Computed values

The point defect Va_Si in beta-silicon nitride (space group P6_3/m, #176) (charge -1, spin 1/2, about C1 symmetry, nucleus: N with 3 Si at 1.73 to 1.75 Å, 2.85 Å from the atom with the most spin) was studied in HSE06, where its ¹⁴N isotropic hyperfine coupling constant equals 2.79 MHz, its ¹⁴N dipolar HFCC A_dip (A∥ = A_iso + 2A_dip) equals 1.27 MHz, its ¹⁴N nuclear quadrupole coupling constant equals -1.98 MHz, its asymmetry of the EFG tensor equals 0.07, its Voronoi atomic spin population ρ equals 0.020 electrons and its s-orbital spin population in the atom's PAW sphere equals 0.001 electrons.